First-principles data

According to r2SCAN+U, CaMg14NiO16 [Pmmm, #47] (absolute temperature 600 K) has a cubic anharmonic force as a percentage of the harmonic force at classical thermal displacements of 18 and a % of heat-carrying phonon scattering from 4ph processes of 8.

According to r2SCAN, O6Ti2Zr [Cm, #8] has a stiffness matrix element C11 of 298 GPa, a stiffness matrix element C12 of 125 GPa, a stiffness matrix element C13 of 130 GPa, a stiffness matrix element C22 of 324 GPa, a stiffness matrix element C23 of 114 GPa and a stiffness matrix element C33 of 269 GPa.

According to HSE06+SOC, electron transport in IrPSb [P21/c, #14] has a highest power factor normalised by the relaxation time at room temperature of 20 ×10¹⁰ W/(m K² s), a highest power factor normalised by the relaxation time at 600 K of 49 ×10¹⁰ W/(m K² s) and a highest power factor normalised by the relaxation time at 900 K of 69 ×10¹⁰ W/(m K² s).

At the r2SCAN+rVV10 level, Br4Na2Zn [Pnma, #62] (absolute temperature 300 K) shows a frequency below which phonons contribute 50% of κL of 24 cm^-1 and a frequency below which phonons contribute 90% of κL of 65 cm^-1.